First-principles data

| compound | space group | theory | remark | formation energy [eV per atom] |
|---|---|---|---|---|
| NbTaN₂ | #51 | WC | doubtful: it includes the strain energy of another functional's geometry | -1.53 |